| formula | space group | case | theory | calculated direct band gap [eV] |
|---|---|---|---|---|
| MgCd₂HgS₄ (magnesium cadmium mercury sulfide) | I4̄2m | +1% equibiaxial strain in (001), other strain components zero | DFT-r2SCAN | 1.542 |
| Sr₂BiI (strontium bismuth iodide) | R3̄m | constrained to the Ca₂BiI lattice | MS2 | 0.968 |
| FrYO2 | P63/mmc | - | SG4 | 2.855 |
| In3Ga2Al2P7 | I-4m2 | on the lattice of In3Ga2Al2As7 | DD-PBE0+SOC | 1.203 |
| PbGeSi₄ | Imm2 | - | DFT-r2SCAN | 0.248 |
| Mg4ZnO5 | R-3m | -0.8% biaxial strain in the (0001) plane | r2SCANh | 5.229 |
| SnZn₂GeP₄ | I4̄ | - | HISS | 2.366 |
| Al₄In₃P₄As₃ | R3m | - | rev-vdW-DF2 | 0.657 |
| InAu2AsS4 | P1 | - | DFT-r2SCAN | 2.173 |
| CsHO | Cmc2₁ | - | DFT-HSE06 | 5.266 |
| AgSnCl₃ (silver tin chloride) | P1 | - | WC | 3.067 |
| TiHfGe₂O₈ | I4̄ | under an applied pressure of 8 GPa | TPSSh | 3.825 |
| AlLaCO | R3̄m | - | DFT-HSE06 | 0.993 |
| RbAg3Te2 | P-3m1 | - | DFT-HSE06 | 2.919 |
| IrSbTe | P2₁3 | - | WC | 1.135 |
| RbPS₃ | Immm | - | DFT-HSE06 | 2.982 |